Compound & Case & Method & Remark & Net Ru growth per cycle (100 °C) [atoms/nm²] & Net Ru growth per cycle (200 °C) [atoms/nm²] \\
\hline
plasma-free ALD of Ru on Ru(10-15) with Ru(CH2=CHCH=CH2)(C6H5C2H5) dosed first and HCOOH second & doses: 10 Pa for 2 s then 100 Pa for 10 s, with 5 s purges, PhEt: ethylbenzene & a mean-field microkinetic model on r²SCAN+rVV10//rev-vdW-DF2 (worse than guessing on published processes) & this model missed its lab check; every site acts as a step edge in the model; the precursor already loosens a ligand as it lands; the model has no sink for the precursor's carbon, so any that stays limits growth; no growth of Ru, with solid C favoured; that may be false, as this functional puts deposition too far uphill & 0.00 & 0.00 \\